Calculated properties

Calculations on Fe₂Co₃Pd₃ (space group P3m1) with EAM (force field) (remark: without LO-TO splitting) yield a top optical phonon of 286 cm-1.
Calculations on CaPdGa₂Ge (space group I4mm) with HSE06 yield a density of states within about 0.2 eV of the Fermi level of 0.251 states/eV per atom.